DFT results

LiAg2, (001) slab, approximately 14 Å in thickness, {0001}-oriented with respect to the parent hexagonal axes by PBEsol → calculated band gap 0.00 eV
Ga2Al2Se5S (Cm) by PET-OMAD-S (machine-learned potential) → bulk modulus 52 GPa